With r²SCAN, we obtain for P at the Σ9 (221)[1-10] symmetric tilt grain boundary in fcc Ir (interstitial, 4.51 solute atoms per nm²) a closest P-Ir approach of 2.25 angstrom, a nearest-neighbor P-P distance (shortest) of 2.72 angstrom, a Bader partial charge on the P solute of 0.35 e and an expansion normal to the boundary relative to the clean boundary of 0.36 angstrom.